First-principles data

| compound | space group | system | method | remark | result |
|---|---|---|---|---|---|
| a free-standing (100) film of 7 cation layers cut from tetragonal (P42/nmc) HfO2 | - | indexed on a 3.6 × 3.6 × 5.2 Å cell, bare | r²SCAN+rVV10 | not checked against measurements | σ_surf along the 5.16 Å cell vector (tension-positive convention) -2.61 N/m; surface stress perpendicular to the 5.16 Å cell edge (tensile positive) 8.11 N/m; shear surface stress abs(f_12) (axis 1 along the 5.16 Å lattice vector) 0.03 N/m |
| low-density amorphous InGaZnO4 (5.24 g/cm³) | - | In atom (with a share of the trapped electrons; neighbours O at 2.10, 2.12 and 2.19 Å; nearest metal Zn at 2.53 Å; 1.8 Å from the defect) at an O vacancy (charge 0; the missing O was bonded to 2 In and 1 Zn; nearest metals In at 1.8 Å, Zn at 2.1 Å, In at 2.5 Å, Ga at 3.1 Å and Ga at 3.6 Å) | LAK on r²SCAN geometries | such values missed their lab check, which had only other elements; a learned potential made the glass | C_Q (e²qQ/h) of ¹¹⁵In 332 MHz; EFG tensor asymmetry 0.89 |
| alpha-quartz SiO2 | P3221 | interstitial O next to interstitial O, charge +1, spin 1/2, about C2 symmetry, nucleus: Si with 4 O at 1.59 to 1.64 Å, 2.82 Å from the atom with the most spin, mean of 2 alike | HSE06 hybrid DFT | the isotropic part lacks core polarization | isotropic hyperfine constant a(²⁹Si) -1.28 MHz; axial spin-dipolar term b of the ²⁹Si A-tensor (A∥ = a_iso + 2b) -0.63 MHz |
| diamond cubic silicon | Fd-3m | Ni_Si, charge -2, spin 1, about C3v symmetry, nucleus: Si with 4 Si at 2.36 to 2.37 Å, 3.8 Å from the atom with the most spin, mean of 6 alike | DD-PBE0 on HSE06 geometries | - | Voronoi spin population of the atom 0.039 electrons |
| an adlayer of SiF on Mo(321) | - | 1.11 nm² cell | RPBE//rev-vdW-DF2 | at best metastable in rev-vdW-DF2; a forced packing, past saturation | average formation energy per adsorbate at a coverage of 12.6 nm⁻², relative to gas-phase HF, SiH4 and H2 -1.63 eV |
| Ru(0001)-p(2×2)-O (θ = 1/4, hcp sites) | - | surface Ru atom (bonded to H and 9 Ru, and to Si of the adsorbate; 1.1 Å below the adsorbate-free surface's top heavy atom; one of 3 alike) beside reacted trisilylamine (split into H4NSi3 (on O and Ru) and 5 × H (on Ru)), adsorbate coverage of 0.99 per nm² | r²SCAN+rVV10 | other products may be lower | bonded Ru–H distance 1.68 angstrom; minimum Ru–Ru bond length 2.63 angstrom; longest Ru–Ru bond length 2.76 angstrom; surface–adsorbate Ru–Si bond length 2.50 angstrom |
| magnesium oxide | Fm-3m | C_O, q = +4, C relaxed off-site to a vacancy–interstitial-like geometry, no electron–phonon scattering, defect density 1e20 cm⁻³ | r²SCAN + T-matrix and Boltzmann transport | this method missed its lab check on dopants that give free carriers; the defect's scattering is probably a little low | lattice thermal conductivity κ_L at 200 K 45.4 W/(m K); lattice thermal conductivity κ_L at 400 K 26.0 W/(m K); lattice thermal conductivity κ_L at 600 K 18.3 W/(m K) |
| rutile tin dioxide | - | H_O, charge state +1, free-carrier scattering neglected, defect concentration 1 × 10²⁰ cm⁻³, directionally averaged | PBEsol (partly with r²SCAN force constants) + T-matrix and Boltzmann transport | the same calculation in r2SCAN missed its lab check on dopants that give free carriers; the defect's scattering is probably a little low; rough, as a distortion around the defect is nearly unstable | relative reduction in κ_ph (300 K) 31 %; thermal resistivity increment ΔW (300 K) 12 m K/kW |
| clean monoclinic ZrO2(-111) surface | - | O atom (bonded to C; one of 3 alike) of intact adsorbed Mo(CO)6, adsorbate coverage of 0.75 per nm² | PBEsol ΔSCF on r²SCAN+rVV10 geometries | not checked against measurements | core-level O 1s binding-energy shift (relative to O bonded to C in gaseous hexacarbonylmolybdenum) -1.66 eV |
| adsorbed NH2N on ε-TaN(10-11) (N termination) | - | - | rev-vdW-DF2 | this method missed its lab check | E_f (vs. NH3(g), H2(g)) -0.48 eV |